First-principles data

rutile TiO2 in P42/mnm, on the r2SCAN structure; HSE06 (remark: on the structure from r²SCAN); electronic permittivity 6.04 [measured: electronic permittivity 7.3 (rutile, square of refractive index)]